First-principles data

r2SCAN predicts that LiYSeTe in P3m1 has a calculated density of 4.427 g/cm³, an average nearest-neighbor distance ⟨dNN⟩ of 2.663 Å, a unit cell dimension a of 4.289 Å, a unit-cell edge length c of 7.121 Å and an avg. NN distance at the Y site (6 neighbors) of 2.986 Å. r2SCAN predicts that Pb3Ge2Si in P3m1 has a mean atomic volume of 31.3 Å³ per atom. r2SCAN predicts that Cd4Be2STe5 in P3m1 (remark: doubtful) has a mean electronic dielectric constant ε∞ of 7.120 and an isotropically averaged refractive index n(λ → ∞) of 2.668. LDA predicts that monoclinic PtMg2 in C2/c, No. 15 has a density of states within about 0.2 eV of the Fermi energy of 0.288 states/eV per atom.